First-principles data

[GAM] orthorhombic HfNbPt2Ge2 (space group Pmn21): density of electronic states g(E) within roughly 0.4 eV on either side of the Fermi level = 0.480 states/eV per atom
[PBEsol] orthorhombic Hf4ZrTiN2 (space group Cmmm), 2 + 2 superlattice: density of electronic states g(E) within roughly 0.4 eV on either side of the Fermi level = 0.590 states/eV per atom
[r2SCAN] Ti2TaNbBi2 (space group P4mm), 1 + 1 superlattice (remark: doubtful: the average over energy may be far from the value at the Fermi level itself, and can even change the other way): density of electronic states g(E) within roughly 0.4 eV on either side of the Fermi level = 0.629 states/eV per atom
[r²SCAN+rVV10] monoclinic HfTaO4 (space group P2/m): density of electronic states g(E) within roughly 0.4 eV on either side of the Fermi level = 0.569 states/eV per atom
[r2SCAN] orthorhombic TiAlRu (space group Pmmm), 1 + 1 superlattice: density of electronic states g(E) within roughly 0.4 eV on either side of the Fermi level = 0.671 states/eV per atom
[MS-PBEl] tetragonal ZrNb2N (space group P4/nmm): density of electronic states g(E) within roughly 0.4 eV on either side of the Fermi level = 0.753 states/eV per atom
[r2SCAN] MoWIr2Co4 (space group Amm2), 1 + 1 superlattice: density of electronic states g(E) within roughly 0.4 eV on either side of the Fermi level = 0.616 states/eV per atom, electron spin polarization in an energy window around EF = 0.86 %, highest spin magnetic moment among all atomic sites = 1.265 μ_B
[v2-sregTM] Cr3Si-type Mo3Al: density of electronic states g(E) within roughly 0.4 eV on either side of the Fermi level = 0.438 states/eV per atom